methylated amorphous SiO2 with 2.8 × 10¹⁴ Si-CH3/cm² and 1.4 × 10¹⁴ OH/cm² (SiOCH model), reaction C-H* + RuO4 → C-(RuO4·H)* at a full inhibitor layer of HCOOH (bound by HCOOH + OH* → CHO2* + H2O; 1.4 per nm²), supercell area of 1.45 nm² by r2SCAN+rVV10 (remark: one patch of a glass that a learned potential made; the slab may have a lower form) → reacting H-O distance at the transition state 1.11 Å, reacting O-C distance at the transition state 2.24 Å, reacting C-H distance at the transition state 1.51 Å